First-principles data

| Formula | Space group | System | Functional | Remark | Result |
|---|---|---|---|---|---|
| a-InGaO (In:Ga = 1:5) | - | 108 O atoms, undefected host, quenched structure no. 2 | r2SCAN with semicore states | such values missed their lab check; a learned potential made the glass | mean abs(C_Q) of O-17 over all sites 4.84 MHz; average magnitude of C_Q(¹⁷O) for the 91 O atoms bonded to 3 metals 5.22 MHz; average magnitude of C_Q(¹⁷O) for the 17 O atoms bonded to 4 metals 2.81 MHz |
| wurtzite AlN | P63mc | Al vacancy adjacent to a Be-for-Al substitution, total magnetic moment 0 μB for q = -2 and 1 μB for q = -3 | HISS | the spin is unsure; may be a broken-symmetry spin state; the pair isn't bound at some charges; other motions may carry the capture; such barriers missed their lab check, and real ones can be far lower | Marcus electron-capture barrier, q = -2 1.54 eV |
| HF2⁻-induced Si–Si bond breaking in water at SiF-Si underneath the dimer of the H-passivated Si9 cage mimicking Si(100) | - | 3 additional explicit water molecules, 1 M etchant, associative mechanism | ωB97M-V/C-PCM//B3LYP-D4 | this method missed its lab check | Gibbs free energy of the reactant complex relative to the separated reactants at 25 °C 33.2 kJ mol⁻¹; G(TS1) − G(separated reactants) for Si–F formation at 25 °C 44.4 kJ mol⁻¹; Gibbs free energy of the first intermediate (adduct) relative to the separated reactants at 25 °C 34.0 kJ mol⁻¹; ΔG(separated reactants → Int2) at 25 °C, with the bond cleaved and a new substituent on the central atom 62.9 kJ mol⁻¹; relative free energy ΔG of the bond-cleaved intermediate Int3 bearing a new group on the centre at 25 °C (separated reactants taken as zero) 53.3 kJ mol⁻¹; ΔG_PC relative to isolated reactants (T = 25 °C) -100.6 kJ mol⁻¹ |
| stack of SiO2 on Si0.5Ge0.5(001) strained to Si | - | interface #1 | TASK | one small model of the interface; the alloy is an ordered stand-in; the same calculation in HSE06 missed its lab check | ΔE_V = E_V(Si0.5Ge0.5) − E_V(a-SiO2) 3.81 eV; E_CBM(a-SiO2) − E_CBM(Si0.5Ge0.5) 3.97 eV |